Computed values

crystal	space group	system	theory	remark	result
Pd7Ge	Fm-3m, #225	+2.4% biaxial strain in the (001) plane	DFT (r2SCAN)	-	DOS near EF (about ±0.2 eV) 1.189 states/eV per atom; strain energy per atom 4.258 meV per atom; average of the two in-plane principal stresses (tension taken as positive) 1.918 GPa
rock-salt HgSe	Fm-3m, #225	-	vdW-DF3-opt1	-	DOS near EF (about ±0.2 eV) 0.536 states/eV per atom; mean magnitude of the group velocity on the Fermi surface 6.757 10⁵ m/s; ΔE relative to P63/mmc -48.85 meV per atom
LaScO	P4/nmm	on the lattice of LaAlO	DFT (r2SCAN)	-	DOS near EF (about ±0.2 eV) 0.838 states/eV per atom; VRH shear modulus G 23.62 GPa; E_VRH 64.52 GPa; c11 111.5 GPa; c12 76.33 GPa; c13 53.26 GPa
RuKRb2F6	Fm-3m, #225	-	DFT (r2SCAN)	doubtful: the average over energy may be far from the value at the Fermi level itself, and can even change the other way	DOS near EF (about ±0.2 eV) 0.816 states/eV per atom